Computed values

1. anatase TiO2 (I41/amd) with Cl at 3.12% of the O positions and a dopant density of 1.8 × 10²¹ /cm³, periodic array of neutral dopants, at the undoped r2SCAN lattice, site symmetry m, no spin-orbit coupling: DFT (r2SCAN) (remark: not checked against measurements) number of free electrons per dopant atom 1
2. the reaction CCHCHCHC* → CCHCHCC* + H* on Al/Ru-terminated RuAl(110): harmonic transition-state theory on optB88-vdW//rev-vdW-DF2 (remark: the same calculation in rev-vdW-DF2 missed its lab check on barriers) decadic logarithm of the forward rate coefficient in s⁻¹ at 200 °C -0.3, decadic logarithm of the forward rate coefficient in s⁻¹ at 300 °C 2.1, decadic logarithm of the forward rate coefficient in s⁻¹ at 400 °C 3.8, log10 of the reverse rate constant in s⁻¹ at 300 °C, per site at unit coverages 4.6
3. zinc-blende gallium arsenide, Co_{i}, charge +1, 2 unpaired electrons: hybrid DFT (HSE06) direction-independent on-site spring constant k of cobalt 3.2 eV/Å²
4. W-site-doped 2H-WS2 (P63/mmc) with an atomic ratio Ru/(W + Ru) of 4.17% (7.7×10²⁰ cm⁻³), bulk layered crystal, periodic array of neutral dopants, at the undoped r2SCAN+rVV10 lattice, site symmetry mm2, no spin-orbit coupling: LAK on r2SCAN+rVV10 geometries (remark: not checked against measurements; another form is close in energy, and other methods may prefer it; one dopant per cell can't show mixed charge states) ratio of free-carrier concentration in the host bands to dopant concentration 0.00
5. rhombohedral lanthanum aluminate [R-3c], N_{O}-V_{O} associate, charge +1: DFT (r2SCAN) (remark: such values missed their lab check) initial-state O 1s core-level shift ΔEB with respect to the perfect crystal for the atom at 2.3 Å from the defect centre 0.25 eV, initial-state O 1s core-level shift ΔEB with respect to the perfect crystal for the atom at 2.4 Å from the defect centre 0.19 eV, O 1s binding energy shift from the defect-free crystal in the initial-state approximation, for one atom 2.9 Å from the defect centre (lower value of 2 site types at this distance) 0.32 eV, initial-state O 1s core-level shift (CLS, binding-energy scale) from pristine bulk for one atom in the shell 2.9 Å from the defect center, higher in value of the shell's 2 site classes 0.41 eV, initial-state O 1s core-level shift ΔEB with respect to the perfect crystal for the atom at 3.0 Å from the defect centre -0.03 eV, initial-state O 1s core-level shift ΔEB with respect to the perfect crystal for the atom at 3.2 Å from the defect centre 0.33 eV
6. amorphous gallium-zinc oxide (1:2 Ga:Zn), O atom (bonded to 1 Ga and 3 Zn; 2.62 Å from the defect) at interstitial H (charge -1; as H on metal; nearest metals Zn at 1.6 Å, Zn at 2.0 Å, Zn at 2.7 Å, Zn at 2.9 Å and Zn at 3.0 Å): HSE06 on r2SCAN geometries (remark: such values missed their lab check; a learned potential made the glass; usually not the lowest form at this charge; includes a lasting rearrangement of the glass) ¹⁷O quadrupole coupling constant (C_Q) -2.56 MHz
7. amorphous InGaZnO_x (In/Ga/Zn molar ratio 1/2/1), Zn atom (bonded to 3 O; 3.40 Å from the defect) at an O vacancy holding two H (charge 0; as two H on metals; the missing O was bonded to 2 Ga and 1 Zn; nearest metals Zn at 1.7 Å, Ga at 1.9 Å, Ga at 2.1 Å, Ga at 3.1 Å and Zn at 3.3 Å): HSE06 on r2SCAN geometries (remark: such values missed their lab check; a learned potential made the glass) C_Q (e²qQ/h) of ⁶⁷Zn 55.1 MHz
8. homogeneous gas reaction in which TaH2(CH3)Cl2 and SiH4 swap ligands to yield TaH3Cl2 and SiH3CH3: PW6B95-D3(BJ)//ωB97X-D3(BJ) (remark: not checked against measurements) activation enthalpy at 298 K relative to the separated reactants on the singlet surface 76.0 kJ/mol
9. amorphous indium-gallium oxide (1:5 In:Ga), O atom (neighbours Ga at 1.84 Å (which has 4 O), In at 2.13 Å (5 O), In at 2.18 Å (6 O); 2.51 Å from the defect) at an O vacancy (charge 0; the missing O was bonded to 1 In and 2 Ga; nearest metals Ga at 1.5 Å, Ga at 1.7 Å, In at 2.2 Å, Ga at 3.5 Å and Ga at 3.6 Å), 1 eV broadening, energy scale calibrated to ZnO's measured peak: LAK with a full core hole on r2SCAN geometries (remark: not checked against measurements; a learned potential made the glass) O K-edge absorption cross section at the 1st of 3 peaks 1.28 Mb, absolute height of the 2nd of 3 peaks in the oxygen K-edge absorption spectrum 0.76 Mb, σ_peak (O K-edge XAS, peak 3 of 3) 0.67 Mb
10. bare (111)-oriented Cu, band of the C-C stretch of CH bonded to two C and Ru (the lower in wavenumber of 2 such; one mode per cell) at the reacting site after the step RuCp2 → Ru(C5H5)* + C5H5*, 0.9 nm² cell: rev-vdW-DF2 (remark: not checked against measurements; the product may have lower forms) out-of-plane IR intensity per cell 8.6 km/mol
11. Ga2O3 in the amorphous state, O atom (bonded to 4 Ga; 3.35 Å from the defect) at interstitial H (charge -1; as a hydroxyl; nearest metals Ga at 2.5 Å, Ga at 2.6 Å, Ga at 2.9 Å, Ga at 3.2 Å and Ga at 3.2 Å): LAK on r2SCAN geometries (remark: such values missed their lab check; a learned potential made the glass; it may ionize in a larger cell; metals trap two of the electrons; the sign means little, as η is near 1) ¹⁷O quadrupole coupling constant (C_Q) 2.20 MHz
12. amorphous InGaZnO_x (In/Ga/Zn molar ratio 2/3/1), O atom (neighbours Ga at 1.94 Å (which has 5 O), Ga at 1.95 Å (5 O), Ga at 2.15 Å (5 O), In at 2.18 Å (5 O); 2.49 Å from the defect) at an O vacancy (charge 0; the missing O was bonded to 1 In and 2 Ga; nearest metals Ga at 1.5 Å, Ga at 1.5 Å, In at 2.3 Å, Ga at 2.7 Å and Ga at 3.5 Å): r2SCAN with a full core hole (remark: such values missed their lab check; a learned potential made the glass) O K-edge XANES onset shift (same atom, with defect minus without) -0.44 eV, O K-edge absorption centroid shift relative to the same atom without the defect 0.28 eV